Simulation summary

At the AM05 level, Ag1 S1 Sb1 (space group C2/m) shows a calculated E_g of 0.0 eV.